{"formula": "monoclinic Mg₅Zn₂O₇", "sg": "C2/m, no. 12", "case": "uniaxially strained by +3% along [010]", "xc": "DFT-r2SCAN", "CBM effective mass [mₑ]": 0.33}
{"formula": "rhombohedral ScY₂AlO₆", "sg": "R3, no. 146", "xc": "DFT-PBE", "remark": "doubtful", "CBM effective mass [mₑ]": 1.78}
{"formula": "hexagonal MgFBr", "sg": "P6₃/mmc, no. 194", "case": "uniaxially strained by +2.4% along [11̄00]", "xc": "DFT-r2SCAN", "CBM effective mass [mₑ]": 0.39}
{"formula": "monoclinic HgCd₅Te₆", "sg": "Cm, no. 8", "xc": "DFT (LDA)", "CBM effective mass [mₑ]": 0.03}
{"formula": "tetragonal ScTaO₄", "sg": "P4̄m2, no. 115", "case": "at p = 10 GPa", "xc": "LDA (VWN)", "CBM effective mass [mₑ]": 0.60}
{"formula": "α-V₂O₅", "sg": "Pmmn, no. 59", "case": "under biaxial strain of +1% in the (100) plane, other dimensions fixed", "xc": "DFT-PBEsol", "remark": "doubtful", "CBM effective mass [mₑ]": 2.71}
{"formula": "AgSbF2Br2", "sg": "Pmn21", "xc": "DFT (LDA)", "CBM effective mass [mₑ]": 0.35}
{"formula": "triclinic Re₃S₄Cl", "sg": "P1̄, no. 2", "case": "ε_biax = +1.5% in the (001) plane", "xc": "PBE+D3(BJ)", "CBM effective mass [mₑ]": 1.23}
{"formula": "monoclinic AuScCl₄", "sg": "C2/m, no. 12", "xc": "PBE+D3(BJ)", "remark": "doubtful", "CBM effective mass [mₑ]": 1.27}
{"formula": "forsterite (Mg2SiO4)", "sg": "Pnma", "case": "+1.5% uniaxial strain along [100], other dimensions held", "xc": "DFT-PBE", "CBM effective mass [mₑ]": 0.40}
{"formula": "orthorhombic ordered Cd₀.₇₅Zn₀.₂₅S₀.₅Se₀.₅", "sg": "Cmm2, no. 35", "xc": "DFT-r2SCAN", "CBM effective mass [mₑ]": 0.13}
{"formula": "GaAl3N4", "sg": "P3m1", "case": "+3% biaxial strain in the (0001) plane, other dimensions held", "xc": "PW91", "CBM effective mass [mₑ]": 0.23}
{"formula": "half-Heusler HfNiSi", "xc": "DFT-PBEsol", "CBM effective mass [mₑ]": 0.60}
{"formula": "ordered W₀.₂₅Mo₀.₇₅S₂", "case": "2D sheet, uniaxially strained by +4.5% along a shortest lattice vector, transverse dimensions unchanged", "xc": "DFT-PBEsol", "CBM effective mass [mₑ]": 0.38}
{"formula": "monoclinic BiSbSe₃", "sg": "Cm, no. 8", "xc": "PBE+D3(BJ)", "remark": "doubtful: the gap is so narrow that the bands may be inverted", "CBM effective mass [mₑ]": 0.14}
{"formula": "rhombohedral AuSbSSe", "sg": "R3m, no. 160", "case": "at p = 3 GPa", "xc": "PBEsol+D3", "CBM effective mass [mₑ]": 0.23}